Calculated properties

W_Ga-H complex near the a-SiO2/a-InGaZnO4 interface, 2.7 Å into the amorphous InGaZnO4 from interface 1 / r²SCAN (remark: one site in one model; shallow levels aren't counted; the passivant doesn't stay bonded at the defect; includes a wider rearrangement of the stack; its depth differs with its charge) / stable charge across the gap of amorphous InGaZnO4 4 e
missing O atom near the interface of amorphous Al2O3 with amorphous InGaZnO4, 2.0 Å into the amorphous Al2O3 from interface 1 / HISS (remark: one site in one model; shallow levels aren't counted; a lower structure may be missing) / stable charge across the gap of amorphous InGaZnO4 2 e